Computed values

## C3Ti2WZr3 [P3m1]
PET-OMAD-S (machine-learned potential) results
elastic constant C44: 30.70 GPa
Poisson's ratio (Hill average): 0.321
longitudinal speed of sound in a polycrystal: 5.384 km/s
transverse speed of sound in a polycrystal: 2.766 km/s
elastic Debye temperature: 377.2 K

## C2CuV4Zn [P-6m2]
DFT (PBEsol) results
elastic constant C44: 71.45 GPa
Poisson's ratio (Hill average): 0.295
longitudinal speed of sound in a polycrystal: 6.775 km/s
transverse speed of sound in a polycrystal: 3.654 km/s
elastic Debye temperature: 540.0 K